Calculated properties

Within r2SCAN+rVV10, Ia-3 Y2O3(110) on P63/mmc InSe(0001) is found to have a work of interfacial separation of 0.37 J/m², a shortest nearest-neighbor distance across the interface of 2.84 Å and an interface dipole (ID) of -0.35 eV.
Within r2SCAN+rVV10, a P-3m1 La<sub>2</sub>O<sub>3</sub>(0001)/P6<sub>3</sub>mc CdSe(11-20) junction is found to have a work of interfacial separation of 0.59 J/m², a shortest nearest-neighbor distance across the interface of 2.24 Å and an interface dipole (ID) of -0.89 eV.
a P-6m2 WN(10-10)/P2<sub>1</sub>/m HfSe<sub>3</sub>(001) junction was studied in r2SCAN+rVV10 (remark: this method failed a lab check: work of separation), where its work of interfacial separation equals 0.39 J/m².
Pm-3m TbZn(100) on P4/nmm SmSF(001) was studied in r2SCAN+rVV10 (remark: this method failed a lab check: work of separation), where its work of interfacial separation equals 1.68 J/m².
Within r2SCAN+rVV10, Ru(0001) on a NaCl(110) (rock salt structure) substrate (remark: this method failed a lab check: a work of adhesion's change between two substrates) is found to have a work of separation (WoS) of 0.65 J/m², a work of adhesion (lesser of the work of separation and twice the metal surface energy) of 0.65 J/m² and a Young's contact angle of 143 deg.
Within r2SCAN+rVV10, a P4<sub>2</sub>/mnm MgTa<sub>2</sub>O<sub>6</sub>(101)/R-3c AlF<sub>3</sub>(01-12) junction is found to have a work of interfacial separation of 2.00 J/m², a shortest nearest-neighbor distance across the interface of 1.82 Å and an interface dipole (ID) of -2.11 eV.
Within r2SCAN+rVV10, a Fd-3m LaRh<sub>2</sub>(100)/Pnma PtSi(011) junction is found to have a work of interfacial separation of 3.41 J/m², a shortest nearest-neighbor distance across the interface of 2.28 Å and a junction contact potential of -1.76 eV.
R-3m NaTlO2(10-11) on P-1 CaGe2O5(100) was studied in r2SCAN+rVV10, where its work of interfacial separation equals 1.75 J/m², its shortest nearest-neighbor distance across the interface equals 1.74 Å and its interface dipole (ID) equals -3.04 eV.